DFT (r2SCAN) gives Zr2V3Ir in P6_3/mmc a G of 64 GPa and a tensile modulus of 172 GPa. DFT (PBE) gives β-PtAl (no spin) a G of 33 GPa and a tensile modulus of 93 GPa. DFT (r2SCAN) predicts that Mn3AlC in Pm-3m (no spin) has a G of 73 GPa and a tensile modulus of 200 GPa. DFT (r2SCAN) predicts that GdZnAl in P6_3/mmc has a G of 55 GPa and a tensile modulus of 132 GPa. DFT (r2SCAN) predicts that CaBeGe in P4/nmm has a G of 48.2 GPa and a tensile modulus of 115 GPa. r2SCAN+U predicts that TiO2-II in Pbcn has a G of 98 GPa and a tensile modulus of 258 GPa. Experimentally, TiO2 (phase not stated) has a Young's modulus of 283 GPa (298 K, isotropic average from single-crystal elastic constants). Experimentally, TiO2 (rutile, P42/mnm) has a shear modulus of 110 GPa (298 K). DFT (r2SCAN) predicts that MgZr3Nb6 in P4/mmm has a G of 14 GPa and a tensile modulus of 40 GPa. DFT (r2SCAN) gives IrGe in C2/m a G of 92.6 GPa and a tensile modulus of 241 GPa.